First-principles data

Task: estimate the hybrid DFT (HSE06) result for CuAcLaO4 (I4mm).
Answer: computed minimum direct band gap 3.36 eV and computed energy gap including spin-orbit interaction 2.98 eV

Task: estimate the hybrid DFT (HSE06) result for BaZn3ScGaO7 (P63mc).
Answer: computed minimum direct band gap 4.15 eV and computed energy gap including spin-orbit interaction 4.14 eV

Task: estimate the hybrid DFT (HSE06) result for FrLa2F7 (Cmmm).
Answer: computed minimum direct band gap 8.13 eV, computed energy gap including spin-orbit interaction 8.05 eV and computed direct band gap with SOC 8.05 eV

Q: What does DFT (r2SCAN) give for Cm2O2S (P-3m1)?
A: The computed minimum direct band gap is 2.83 eV.

Task: estimate the hybrid DFT (HSE06) result for BiAc2Na3S6 (C2/m).
Answer: computed minimum direct band gap 3.87 eV, computed energy gap including spin-orbit interaction 2.90 eV and computed direct band gap with SOC 2.99 eV

Task: estimate the hybrid DFT (HSE06) result for Ca2O2Br3 (C2/m).
Answer: computed minimum direct band gap 3.25 eV

Q: What does hybrid DFT (HSE06) give for Ru6Bi4O19 (P1)?
A: The computed minimum direct band gap is 0.92 eV.

Q: What does hybrid DFT (HSE06) give for Pr5Si2O17Se3F (P-1) (remark: 4f levels left out)?
A: The computed minimum direct band gap is 5.65 eV.

Q: What does hybrid DFT (HSE06) give for C5H12ClNO (P21/c)?
A: The computed minimum direct band gap is 7.51 eV and the computed energy gap including spin-orbit interaction is 7.37 eV.

Task: estimate the hybrid DFT (HSE06) result for Mo2Ba4Na2O11 (Amm2).
Answer: computed minimum direct band gap 4.10 eV and computed energy gap including spin-orbit interaction 4.00 eV

Q: What does DFT (r2SCAN) give for SrBF5 (C2/c)?
A: The computed minimum direct band gap is 6.84 eV.

Task: estimate the hybrid DFT (HSE06) result for CsTmSeO3Cl2 (P21/c) (remark: 4f levels left out).
Answer: computed minimum direct band gap 6.03 eV